Computed values

SiH$_3$SiH$_2$SiH$_2$(ads) → SiH$_2$SiH$_2$(ads) + SiH$_3$(ads) on ScSi(010) (Sc/Si termination, cell axes c < a < b) / rev-vdW-DF2 (remark: this method missed its lab check; an adsorbate has partly split) / activation barrier relative to the adsorbed reactant: 0.42 eV